AlAs2In2Sb (space group I-4m2, #119), neutral vacant aluminum site (VAl), (001) biaxial strain ε = -3% (indexed on the ordered crystal's axes), 30 atoms per cell; PBE; average outward breathing displacement of the defect's nearest neighbours -0.226 angstrom; maximum atomic displacement in the host lattice 0.252 angstrom
As3Ga5P2 (space group Cm, #8), neutral gallium antisite on the phosphorus site (GaP), 30-atom supercell; r2SCAN; average outward breathing displacement of the defect's nearest neighbours 0.044 angstrom; maximum atomic displacement in the host lattice 0.094 angstrom
PtPd3Ge4 (space group Pm), neutral Ge-on-Pt antisite, 32-atom cell; PBE; average outward breathing displacement of the defect's nearest neighbours 0.052 angstrom; maximum atomic displacement in the host lattice 0.141 angstrom
MgCd3Zn2O6 (space group P3m1), neutral O vacancy (site 4 of 6), 36-atom cell; r2SCAN; average outward breathing displacement of the defect's nearest neighbours -0.101 angstrom; maximum atomic displacement in the host lattice 0.518 angstrom
magnesium zinc oxide (MgZn2O3) (space group I-4m2, #119), neutral vacant oxygen site (VO) (next to 4 Zn), (001)-oriented, in-plane biaxial strain of -2.4%, supercell size 30 atoms; PBEsol; average outward breathing displacement of the defect's nearest neighbours -0.230 angstrom; maximum atomic displacement in the host lattice 0.231 angstrom
MoSeTe (space group P-6m2), neutral Mo vacancy (next to 6 Te), 24-atom cell; rev-vdW-DF2; average outward breathing displacement of the defect's nearest neighbours -0.097 angstrom; maximum atomic displacement in the host lattice 0.102 angstrom
tungsten molybdenum selenide (WMoSe4) (space group P-6m2, #187), neutral vacant selenium site (VSe) (next to 3 Mo), 24-atom supercell; rev-vdW-DF2; average outward breathing displacement of the defect's nearest neighbours -0.045 angstrom; maximum atomic displacement in the host lattice 0.054 angstrom
magnesium zinc oxide (Mg2Zn3O5) (space group Imm2, #44), neutral vacant oxygen site (VO) (site 1 of 3), 30-atom supercell; PBEsol; average outward breathing displacement of the defect's nearest neighbours -0.096 angstrom; maximum atomic displacement in the host lattice 0.250 angstrom